Calculated properties

- Ag4Se3S in Pm, #6: r²SCAN (remark: doubtful: the cell and its end members may not have kept one structure) mixing enthalpy with respect to C2/m AgSe and C2/m AgS 3.451 meV per atom